First-principles data

HSE06 + one-dimensional multiphonon theory gives the Zn_Ga–V_Ga pair in GaN (total magnetization (μB): 1 for q = +1, 0 for q = 0) (remark: the same atoms are lower as another defect; other routes probably dominate; depends on where the coupling is taken; such values missed their lab check badly, and real capture can be far faster) a direct multiphonon capture cross-section at 300 K (electron capture at charge +1) of 4.4e-24 cm², a direct multiphonon capture cross-section at 450 K (electron capture at charge +1) of 3.5e-23 cm², a direct multiphonon capture coefficient at 300 K (electron capture at charge +1) of 1.1e-16 cm³/s and an activation energy of the capture cross-section near 300 K (electron capture at charge +1) of 0.11 eV. r2SCAN + one-dimensional multiphonon theory with HSE06 coupling predicts that the S_O–V_O pair in β-Ga2O3 (space group C2/m, #12) (O sites with 3 Ga ligands, mean bond length 1.91 Å, and 3 Ga ligands, mean bond length 1.91 Å, net spin moment 0 μB when the charge is +2 and 1 μB when it is +1, metastable geometry at charge +2) (remark: one charge is never the lowest (negative U); one vibration describes it poorly; the host also self-traps holes; the repulsion is overstated; such values missed their lab check badly, and real capture can be far faster) has a direct multiphonon capture cross-section at 300 K (hole capture at charge +1) of 2.3e-23 cm². r2SCAN + one-dimensional multiphonon theory with HSE06 coupling gives the W_In–O_i pair in GaInO4Zn (space group P2/m, #10) (with an ordered cation distribution, In sublattice site surrounded by 6 O at 2.19 Å on average, net spin moment 1 μB when the charge is +2 and 0 μB when it is +1, in a metastable geometry when it is +2) (remark: one charge is never the lowest (negative U); one charge would lose its carrier to a band; other routes probably dominate; such values missed their lab check badly, and real capture can be far faster) a direct multiphonon capture cross-section at 300 K (electron capture at charge +2) of 9.1e-16 cm². DD-r2SCAN + one-dimensional multiphonon theory with HSE06 coupling predicts that Cu on Ti's site in tetragonal SrTiO3 (space group I4/mcm) (net spin 0 μB at charge +1 and 1 μB at charge 0) (remark: a lower electronic state was found; depends on the cell's size; may include a distortion of the host itself; such values missed their lab check badly, and real capture can be far faster) has a direct multiphonon capture cross-section at 300 K (hole capture at charge 0) of 3.8e-16 cm². HSE06 + one-dimensional multiphonon theory gives Al on Si's site in 3C-SiC (space group F-43m) (net spin 1 μB at charge 0 and 0 μB at charge -1) (remark: from an extrapolated curve; near or past the s-wave limit, so it only shows fast capture; such values missed their lab check badly, and real capture can be far faster) a direct multiphonon capture cross-section at 300 K (hole capture at charge -1) of 8e-13 cm², a direct multiphonon capture cross-section at 150 K (hole capture at charge -1) of 1.6e-12 cm², a direct multiphonon capture cross-section at 450 K (hole capture at charge -1) of 5.1e-13 cm², a direct multiphonon capture coefficient at 300 K (hole capture at charge -1) of 7.1e-06 cm³/s and an activation energy of the capture cross-section near 300 K (hole capture at charge -1) of -0.03 eV. r2SCAN + one-dimensional multiphonon theory with HSE06 coupling gives Ge_Ti in anatase (O2Ti) (total magnetization (μB): 1 for q = +1, 0 for q = 0) (remark: one charge would lose its carrier to a band; other routes probably dominate; such values missed their lab check badly, and real capture can be far faster) a direct multiphonon capture cross-section at 300 K (electron capture at charge +1) of 6.7e-21 cm². HISS + one-dimensional multiphonon theory with HSE06 coupling predicts that the C_As–V_As pair in AsGa (total magnetization (μB): 1 for q = +1, 0 for q = 0) (remark: one charge is never the lowest (negative U); one vibration describes it poorly; such values missed their lab check badly, and real capture can be far faster) has a direct multiphonon capture cross-section at 300 K (hole capture at charge 0) of 1.9e-16 cm². DD-r2SCAN + one-dimensional multiphonon theory with HSE06 coupling gives the Ta_Hf–H_i pair in HfO4Zr (space group Pc, #7) (overall spin moment 0 μB when the defect charge is 0, 1 μB when it is -1, metastable arrangement when it is -1) (remark: from an extrapolated curve; such values missed their lab check badly, and real capture can be far faster) a direct multiphonon capture cross-section at 300 K (electron capture at charge 0) of 2.2e-15 cm². DD-r2SCAN + one-dimensional multiphonon theory with HSE06 coupling predicts that Sc on Hf's site next to a vacancy of O in monoclinic HfO2 (space group P21/c) (on the O site with 3 Hf neighbours at a mean 2.08 Å, net spin 1 μB at charge 0 and 0 μB at charge -1, in a metastable form at charge -1) (remark: other routes probably dominate; such values missed their lab check badly, and real capture can be far faster) has a direct multiphonon capture cross-section at 300 K (electron capture at charge 0) of 6.4e-18 cm². DD-r2SCAN + one-dimensional multiphonon theory with HSE06 coupling predicts that Ag_In in c-In2O3 (6-fold O-coordinated In site, mean distance 2.18 Å, total magnetic moment 0 μB for q = +2 and 1 μB for q = +1) (remark: a lower electronic state was found; from an extrapolated curve; other routes probably dominate; depends on where the coupling is taken; such values missed their lab check badly, and real capture can be far faster) has a direct multiphonon capture cross-section at 300 K (electron capture at charge +2) of 4e-22 cm². HISS + one-dimensional multiphonon theory with HSE06 coupling gives Pd_C in C (space group Fd-3m, #227) (total magnetization (μB): 3 for q = -1, 2 for q = -2) (remark: from an extrapolated curve; such values missed their lab check badly, and real capture can be far faster) a direct multiphonon capture cross-section at 300 K (electron capture at charge -1) of 4.8e-20 cm². r2SCAN + one-dimensional multiphonon theory with HSE06 coupling gives Te_O in sapphire (Al2O3) (total magnetization (μB): 1 for q = -1, 0 for q = -2) (remark: one charge is never the lowest (negative U); such values missed their lab check badly, and real capture can be far faster) a direct multiphonon capture cross-section at 300 K (electron capture at charge -1) of 1.5e-20 cm².